- YScGa in P-62m: r2SCAN meta-GGA nearest neighbours (Sc–Ga) 2.85 Å, nearest neighbours (Y–Ga) 3.13 Å
- NiRh6Ir in C2/m: r2SCAN meta-GGA nearest neighbours (Ni–Rh) 2.64 Å, nearest neighbours (Rh–Rh) 2.64 Å, nearest neighbours (Rh–Ir) 2.67 Å
- Ca6Ir5Al7 in P63/mcm: r2SCAN meta-GGA nearest neighbours (Ir–Al) 2.61 Å, nearest neighbours (Ca–Ir) 3.00 Å
- Mg8Au2Al in Imm2: r2SCAN meta-GGA nearest neighbours (Mg–Au) 2.76 Å, nearest neighbours (Mg–Al) 2.87 Å, nearest neighbours (Mg–Mg) 2.92 Å
- Tl2SrBr4 in C2/m: r2SCAN+rVV10 nearest neighbours (Sr–Br) 3.02 Å, nearest neighbours (Tl–Br) 3.30 Å
- RbTlHg2Cl6 in C2/c: r2SCAN+rVV10 nearest neighbours (Hg–Cl) 2.33 Å, nearest neighbours (Tl–Cl) 3.08 Å, nearest neighbours (Rb–Cl) 3.17 Å
- ScTiSe3 in C2/m: r2SCAN meta-GGA nearest neighbours (Ti–Se) 2.54 Å, nearest neighbours (Sc–Se) 2.67 Å
- K4CoIr3S8 in R-3m: r2SCAN meta-GGA nearest neighbours (Co–S) 2.35 Å, nearest neighbours (Ir–S) 2.40 Å, nearest neighbours (K–S) 3.08 Å